Calculated properties

Sr$_3$In$_2$O$_5$Se [P4/mmm, #123] (fixed Ba$_3$In$_2$O$_5$Se cell) was studied in HSE12s, where its lowest ω$_{opt}$(Γ) (< 0 if imaginary) equals -95.17 cm⁻¹.